[rev-vdW-DF2] interstitial F in the Mo(110) subsurface, fluorine overlayer of 10.7 atoms/nm² (6 per cell), most loosely bound atom at its most stable interstitial site 2.15–4.3 Å deep, others left adsorbed: z(F) − z(top atoms of clean surface) = -3.07 Å, shortest d(F–Mo) = 2.05 Å, r(F···F) to the closest other F in the layer = 5.40 Å, net charge on fluorine (Bader partitioning) = -0.81 e
[rev-vdW-DF2] fluorine interstitial in the subsurface region of NiAl(100) (Al-terminated), weakest-bound F at 4.5 atoms/nm² (3/cell), most stable subsurface site at depth ≤ 2.15 Å, others still adsorbed (remark: metastable, as a structure with another adatom moved lies lower): z(F) − z(top atoms of clean surface) = -2.03 Å, shortest d(F–Al) = 1.86 Å, shortest d(F–Ni) = 2.10 Å, r(F···F) to the closest other F in the layer = 4.56 Å, net charge on fluorine (Bader partitioning) = -1.01 e